PBEsol predicts that Sn-doped polar orthorhombic Hf0.5Zr0.5O2 (Pca2₁) with Sn on 18.8% of cation sites (zero external stress, one Hf13Zr13Sn6O64 SQS supercell, one domain, index 1 for the long axis and 3 for the polar axis, pointing along P relative to fluorite) (remark: not checked against measurements) has an elastic constant C44 of 82 GPa, an elastic constant C55 of 65 GPa and an elastic constant C66 of 113 GPa.

r²SCAN gives Ti-site Ge in tetragonal barium titanate (P4mm) (remark: the perfect host is probably unstable at 0 K) a Bader charge of the Ge atom (defect charge 0) of 2.46 e.

ωB97X-D3(BJ) gives gaseous SnH3(OSiMe3)⁻ (doublet, anion of: trihydrido(trimethylsiloxo)tin) a zero-point energy of 3.603 eV.

PBE0-D3(BJ)//ωB97X-D3(BJ) predicts that the gas-phase dissociative electron attachment e⁻ + SiMe2(vinyl) → SiMe(vinyl)⁻ + CH3 (remark: not checked against measurements) has a thermochemical threshold energy at 0 K of 1.92 eV.

PBEsol ΔSCF on r²SCAN+rVV10 geometries gives a surface Al atom (bonded to 3 O, and to N of the adsorbate; 0.3 Å above the adsorbate-free surface's top heavy atom) beside reacted SiH3(NEt2) (split into C4H12NSi (on Al and O) and H (on Al)) on bare α-Al2O3 (0001) substrate (surface concentration Γ = 0.73 nm⁻²) (remark: its lab check passed, but had no case like this; other products may be lower) a core-level Al 2p3/2 binding-energy shift (relative to the substrate's own line) of -0.44 eV.

r²SCAN gives Be on Ga's site next to S on O's site in β-Ga2O3 (C2/m) (charge +3, at a 6-fold site of Ga and a 4-fold site of O, C1 but nearly Cs symmetry, atom: the defect's S, with 2 O, 1 Be and 1 Ga as neighbours) (remark: the structure may be metastable in r2SCAN) an on-site force constant (stiffest axis, with all other atoms held) of 40.2 eV/Å², an on-site force constant (middle axis, with all other atoms held) of 36.1 eV/Å² and an on-site force constant (softest axis, with all other atoms held) of 16.3 eV/Å².

HSE06 gives Si-site Y in 4H-silicon carbide (P63mc) (ground-state configuration in each charge state) (remark: the spin is unsure; not checked against measurements) a change in formation energy at a hydrostatic volume change of -1.5% (charge +1, Fermi level at the valence band top) of 294 meV, a change in formation energy at a hydrostatic volume change of +1.5% (charge +1, Fermi level at the valence band top) of -288 meV, a change in formation energy at -2% biaxial strain in the (001) plane (charge +1, Fermi level at the valence band top) of 852 meV, a change in formation energy at +2% biaxial strain in the (001) plane (charge +1, Fermi level at the valence band top) of -698 meV, a change in formation energy at -1% strain under uniaxial stress along [100] in the most favourable orientation (charge +1, Fermi level at the valence band top) of 209 meV and a change in formation energy at +1% strain under uniaxial stress along [100] in the most favourable orientation (charge +1, Fermi level at the valence band top) of -135 meV.

rev-vdW-DF2//r²SCAN+rVV10 predicts that the reaction [S]* + Hf(NMe2)4 → NMe2* + [S]Hf(NMe2)3* (Hf(NMe2)4 = tetrakis(dimethylamido)hafnium) at a full inhibitor layer of butanethiol (bound by BuSH → C4H9* + S* + ½ H2; 2.7 per nm²) on bare (110) face of tungsten (in-plane cell area 1.48 nm²) (remark: not checked against measurements; from a constrained structure, not a true saddle) has a transition-state energy (relative to the separated reactants) of 0.42 eV and an activation barrier (from the adsorbed state) of 1.19 eV.